Crystal & Space group & Functional & Remark & Electron band mass [m_e] \\
\hline
Ba2Pb3SnS6 & C2 & DFT-LDA & - & 0.22 \\
ordered Ga₀.₂₅Sc₀.₅Al₀.₂₅N & Pmmm & DFT-LDA & doubtful: the gap is so narrow that the bands may be inverted & 0.25 \\
caesium calcium iodide & Cmcm & LAK & - & 0.63 \\
Ba2PBr & R-3m & DFT (PBEsol) & - & 0.44 \\